Simulation summary

rev-vdW-DF2//r2SCAN+rVV10 gives the etch step (*Si)SiF3 → *SiF + SiF2(g) (SiF2 leaving; once the site has reacted with 2 F2) on Si(110) surface with each topmost Si atom bonded to one F atom (1.25 nm² surface cell) (remark: r2SCAN+rVV10 missed its lab check on barriers) a reaction barrier height of 1.33 eV.